Computed values

Crystal, Symmetry, Case, Functional, Remark, Result, experiment
RbLuO2, #166, -, r²SCAN, -, lattice parameter along the a axis 3.410 Å; lattice constant c 19.48 Å, "a = 3.4, c = 19.15 Å (α-NaFeO2 type)"
(10-10)-oriented ordered Zr0.5Ti0.5N surface, #166, 4.5 Å thick film, PBE, -, mean nearest-neighbour (NN) spacing 2.003 Å; vertical distance between the film's topmost and bottommost nuclei 3.420 Å; minimum atomic pair distance r_min 1.900 Å, -
Nb4S4Te3Se, -, sheet, PBE, doubtful: it includes the strain energy of another functional's geometry, ΔE_mix vs. isostructural 2D NbSSe and 2D NbSTe -0.465 meV per atom, -
ordered Sn0.5Si0.5O2, #20, -, HSE06@PBE, -, calculated width of the largest electronic gap close to E_F 4.823 eV; calculated HOMO-LUMO gap 4.823 eV, -
Sc2PBr3, #123, -, PBEsol, -, D(E) averaged from about 0.4 eV below to about 0.4 eV above E_F 0.331 states/eV per atom, -
TlGaSeTe, #160, "2D sheet, 2 ML", PBEsol+D3, -, calculated E_gap 0.37 eV, -
(100)-oriented tetragonal germanium(IV) oxide surface, -, 6.7 Å thick film, LDA, -, specific surface energy 1.36 J m⁻², -
(11-20)-oriented ZrMoN2 surface, #187, 5.9 Å thick film, PBEsol, -, mean nearest-neighbour (NN) spacing 2.076 Å; vertical distance between the film's topmost and bottommost nuclei 4.591 Å; minimum atomic pair distance r_min 1.986 Å, -
(110)-oriented Heusler Ni2MnSn surface, -, 4.3 Å thick film, PBE, -, specific surface energy 1.24 J m⁻², -
(001)-oriented Ba2HfO4 surface, #139, 20.4 Å thick film, PBE, -, EA 0.93 eV, -
CeCuBi, #216, -, PBE+D4, doubtful, D(E) averaged from about 0.2 eV below to about 0.2 eV above E_F 2.502 states/eV per atom; degree of spin polarisation around E_F 67.08 %, -
(100)-oriented TiMoGe2Si2 surface, #5, 8.4 Å thick film, r²SCAN, doubtful: it includes the strain energy of another functional's geometry, specific surface energy 1.59 J m⁻², -
(11-20)-oriented ordered Cd0.4Zn0.6S0.6Se0.4 surface, #160, 5.9 Å thick film, LAK, -, calculated min. direct gap 2.716 eV, -
LiPd2Sn, #225, -, r²SCAN, -, D(E) averaged from about 0.2 eV below to about 0.2 eV above E_F 0.380 states/eV per atom; average Fermi velocity 9.125 10⁵ m/s, -
(001)-oriented rock-salt titanium(III) nitride surface, -, 10.5 Å thick film, WC, -, D(E) averaged from about 0.2 eV below to about 0.2 eV above E_F 0.411 states/eV per atom, -
(010)-oriented ordered TaAs0.5P0.5 surface, #44, 5.1 Å thick film, PBEsol, -, D(E) averaged from about 0.2 eV below to about 0.2 eV above E_F 0.823 states/eV per atom, -